Calculations on a triangular Rh island of 15 atoms on the (111) surface of Rh (space group Fm-3m) (6×6 cell, unreconstructed, 1 ML high in bulk stacking, all edges A steps (square microfacets)) with GGA-PBEsol yield an energy lowering due to structural relaxation of 0.70 eV, an average bond length in the island of 2.613 Å and an average height above the clean terrace of 2.10 Å.